First-principles data

PBEsol on HSE06 bands+SOC run on wurtzite CdSe, n-type carriers finished: 300 K effective mass for conductivity in the a direction = 0.13 mₑ, conductivity effective mass m*σ along c (T = 300 K) = 0.12 mₑ
PBEsol on HSE06 bands+SOC run on 6H-SiC, p-type carriers finished: 300 K effective mass for conductivity in the a direction = 1.2 mₑ, conductivity effective mass m*σ along c (T = 300 K) = 1.5 mₑ
PBEsol on HSE06 bands+SOC run on w-AlN, p-type carriers finished: 300 K effective mass for conductivity in the a direction = 3.4 mₑ, conductivity effective mass m*σ along c (T = 300 K) = 0.41 mₑ
PBEsol on HSE06 bands+SOC run on ordered Hf0.5Zr0.5O2 (P21), n-type carriers (remark: Along at least one direction, the mobility isn't converged) finished: 300 K effective mass for conductivity in the a direction = 2.7 mₑ, b-axis conductivity mass at 300 K = 2.0 mₑ, conductivity effective mass m*σ along c (T = 300 K) = 4.3 mₑ
PBEsol on HSE06 bands run on MgMoN2 (P63/mmc), p-type carriers finished: 300 K effective mass for conductivity in the a direction = 0.34 mₑ, conductivity effective mass m*σ along c (T = 300 K) = 1.0 mₑ
PBEsol on HSE06 bands+SOC run on orthorhombic GeS (Pnma), n-type carriers finished: 300 K effective mass for conductivity in the a direction = 0.45 mₑ, b-axis conductivity mass at 300 K = 0.58 mₑ, conductivity effective mass m*σ along c (T = 300 K) = 0.40 mₑ
PBEsol on HSE06 bands+SOC run on AgAlTe2 (I-42d), n-type carriers finished: 300 K effective mass for conductivity in the a direction = 0.16 mₑ, conductivity effective mass m*σ along c (T = 300 K) = 0.15 mₑ
PBEsol on HSE06 bands+SOC run on chalcopyrite ZnGeP2, p-type carriers (remark: The power factor isn't converged with the carriers' mesh of wavevectors) finished: 300 K effective mass for conductivity in the a direction = 0.48 mₑ, conductivity effective mass m*σ along c (T = 300 K) = 0.40 mₑ
PBEsol on HSE06 bands run on chalcopyrite ZnSiP2 (I-42d), n-type carriers finished: 300 K effective mass for conductivity in the a direction = 0.28 mₑ, conductivity effective mass m*σ along c (T = 300 K) = 0.87 mₑ
PBEsol on HSE06 bands run on CuAu-ordered In0.5Ga0.5P (P-4m2), n-type carriers finished: 300 K effective mass for conductivity in the a direction = 0.12 mₑ, conductivity effective mass m*σ along c (T = 300 K) = 0.14 mₑ
PBEsol on HSE06 bands+SOC run on rhombohedral BaTiO3 (R3m), holes (remark: At their thermal speed the carriers would travel less than 0.5 nm between collisions, so transport in bands, which the calculation assumes, doesn't hold) finished: 300 K effective mass for conductivity calculations = 2.1 mₑ, total density-of-states effective mass at 300 K = 4.8 mₑ, band-edge effective density of states at T = 300 K = 27 ×10¹⁹ per cm³, calculated Seebeck coefficient S at 300 K and 1 × 10¹⁸ cm⁻³ = 720 μV/K, electronic contribution to the dielectric constant = 4.90, static dielectric constant = 41.6
PBEsol on HSE06 bands+SOC run on α-quartz GeO2, p-type carriers (remark: At their thermal speed the carriers would travel less than 0.5 nm between collisions, so transport in bands, which the calculation assumes, doesn't hold) finished: 300 K effective mass for conductivity in the a direction = 11 mₑ, conductivity effective mass m*σ along c (T = 300 K) = 4.1 mₑ